compound	system	theory	remark	quadrupole coupling C_Q of ⁷¹Ga [MHz]
a-InGaZnO4 (low density, 5.53 g/cc)	Ga atom (bonded to 4 O; 3.77 Å from the defect) at an O vacancy (charge +2; the missing O was bonded to 1 In, 1 Ga and 2 Zn; nearest metals Ga at 2.4 Å, In at 2.5 Å, Zn at 2.5 Å, Zn at 2.8 Å and Ga at 3.2 Å)	HSE06 on r2SCAN geometries	such values missed their lab check; a learned potential made the glass	22.9